{"compound": "PbCuO2", "space_group": "P4/mmm", "method": "AM05", "average DOS within approximately ±0.2 eV of the Fermi level [states/eV per atom]": 0.385, "⟨vF⟩ [10⁵ m/s]": 4.276}
{"compound": "YSc2In3N6", "space_group": "Cm, no. 8", "system": "under biaxial strain of +1.2% in the (001) plane", "method": "GGA-PBE", "energy relative to the unstrained structure [meV per atom]": 2.914, "mean in-plane stress σ∥ (positive = tensile) [GPa]": 2.933}
{"compound": "LaLuAl2O6", "space_group": "I-42m, no. 121", "method": "GGA-PBE", "calculated Eg (direct) [eV]": 3.826}
{"compound": "2H-NbS2", "space_group": "P63/mmc", "system": "at 2 GPa", "method": "GFN1-xTB (tight binding)", "mean atomic volume [Å^3/atom]": 16}